DFT results

Formula  Symmetry  Case  Functional  Remark  Result  lab value
Pb₆S₃Se₂Te  No. 164  neutral point defect Se_{S} (site 2 of 2), cell size N_atoms = 36  PBE0  -  calculated widest gap in the density of states around EF 1.411 eV; calculated highest occupied to lowest unoccupied eigenvalue gap 1.411 eV  -
Sr₂TiPtO₆(1 0 0) surface  No. 87  slab thickness = 8.2 Å  HISS  -  calculated lowest direct band-gap energy E_dir 2.314 eV  -
HgP₂  No. 96  -  HSE06  -  lattice constant a 5.291 Å; c-axis length 19.73 Å; crystal density 6.315 g/cm3; average nearest-neighbor distance 2.286 Å; shortest nearest-neighbor distance 2.172 Å  -
TiAu₂Al(1 1 0) surface  No. 123  slab thickness = 6.5 Å  MS0  -  total magnetic moment per atom 0.33 μ_B/atom  -
TlFeS₂  No. 12  neutral point defect Va_{Fe}, cell size N_atoms = 32  PBEsol+DMFT  -  largest local d moment surviving at long times in the paramagnet 2.551 Bohr magnetons; max. d-shell μ_inst 2.838 Bohr magnetons  -
C2NH8Br  P21/m  Te substituting for Br, 1 in 4  rVV10  -  calculated widest gap in the density of states around EF 3.297 eV; calculated highest occupied to lowest unoccupied eigenvalue gap 0.075 eV  -
Ru₂CuO₆  No. 136  -  r²SCAN  -  volume 10.2 Å^3/atom  -
Zr₃Ti₃CoS₂  No. 189  -  r²SCAN  -  bulk modulus K 149 GPa  -
Ti₅In₄(1 1 0) surface  No. 139  slab thickness = 21.4 Å  r²SCAN  -  N(E) within ~0.2 eV of EF 0.833 states/eV per atom  -
Ca₂WO₅  No. 5  point defect Ag_{Ca}, on 1 of 8 sublattice sites  r²SCAN+D3(BJ)-ATM  -  M_tot per cell 1 Bohr magnetons; maximum spin magnetic moment on a single atom 0.420 Bohr magnetons  -
BaCaSi(0 1 0) surface  No. 62  slab thickness = 10.0 Å  r²SCAN  -  ionisation energy 2.65 eV  -
Ru₆Cu₂IrCo₆  No. 8  -  r²SCAN  not the ground state  total magnetic moment per atom 0.97 μ_B/atom  -
IrAl₃  No. 194  point defect As_{Ir}, x_As = 12.5%  HSE06  -  N(E) within ~0.4 eV of EF 0.168 states/eV per atom  -
yttrium scandate  No. 146  -  PBEsol  -  calculated widest gap in the density of states around EF 4.335 eV; calculated highest occupied to lowest unoccupied eigenvalue gap 4.335 eV  YScO3 (phase not stated): band gap 5.8 eV (film, co-sputtered on Ge)
A15 niobium-germanium  -  point defect Fe_{Nb}, on 1 of 24 sublattice sites  r²SCAN  -  energy of substitution 0.88 eV  -
MoNi₃(101̄0) surface  No. 194  slab thickness = 8.7 Å  HSE06  -  N(E) within ~0.2 eV of EF 0.439 states/eV per atom  -
CoPtCu(1 1 0) surface  No. 107  slab thickness = 11.3 Å  PBEsol  -  E_vac − EF 5.10 eV  -
Mg₄La₂IrCu  No. 38  neutral point defect Va_{Mg} (next to 1 Cu, 2 Ir, 5 La and 4 Mg), cell size N_atoms = 24  BLYP  -  N(E) within ~0.4 eV of EF 0.666 states/eV per atom  -
InGa₅S₆  No. 156  point defect Ge_{In}, on 1 of 4 sublattice sites  r²SCAN+D3(BJ)  doubtful: the moment doesn't fit the electron count, so bands are partly filled on this k-mesh  M_tot per cell 0.778 Bohr magnetons; maximum spin magnetic moment on a single atom 0.141 Bohr magnetons  -
hexagonal Pd₂Ge  No. 189  -  optB86b-vdW  -  N(E) within ~0.4 eV of EF 0.245 states/eV per atom  -
Ni₂B₂ClF₉  No. 1  closely spaced dopants  vdW-DF-cx  not the ground state  M_tot per cell 8 Bohr magnetons; maximum spin magnetic moment on a single atom 1.731 Bohr magnetons  -
In5Ga3N8  Pm  neutral Ga-on-In antisite (site 3 of 5), 32-atom cell  HSE06  -  calculated widest gap in the density of states around EF 1.313 eV; calculated highest occupied to lowest unoccupied eigenvalue gap 1.313 eV  -
V₂Al₃  No. 83  point defect Ge_{Al} (next to 6 Al and 6 V), on 1 of 18 sublattice sites  PET-MAD-S 1.6 (machine-learned potential)  -  energy of substitution 0.27 eV  -
CaPt4Al6  P-6m2  neutral Al-on-Ca antisite, 66-atom cell  HSE06  -  N(E) within ~0.4 eV of EF 0.302 states/eV per atom  -
MoAlCu₄  No. 5  -  PBEsol  -  N(E) within ~0.4 eV of EF 0.691 states/eV per atom; electron spin polarization in an energy window around EF -1.25 %; maximum spin magnetic moment on a single atom 0.137 Bohr magnetons; energy relative to the composition-weighted average of MoAl₅ and MoCu₅ in their R32 forms -46.39 meV atom⁻¹  -
Y₆SbP₂Se₃  No. 2  point defect S_{P}, on 1 of 6 sublattice sites  r²SCAN  -  energy of substitution -0.47 eV  -
Hf₃Co₆B₃SiGe₂  No. 42  -  PET-OMat-S (machine-learned potential)  -  bulk modulus K 200 GPa  -
aluminum diboride  No. 191  point defect Cr_{Al}, x_Cr = 12.5%  PBEsol+SOC  doubtful  M_tot per cell 1.244 Bohr magnetons; maximum spin magnetic moment on a single atom 1.096 Bohr magnetons  -
Rh₃Co₅  No. 10  -  SevenNet-0 (machine-learned potential)  -  bulk modulus K 177 GPa  -
KCrS2  P-3m1  (10-10) surface, 12.4 Å film  SCAN+rVV10  -  ionisation energy 4.33 eV  -
Ta₂W₂VC₅  No. 139  -  HSE06  -  N(E) within ~0.2 eV of EF 0.382 states/eV per atom  -
Bi2SSe2  Pnma  (010) surface, 4.1 Å film  r²SCAN  -  specific surface energy 0.22 J m-2  -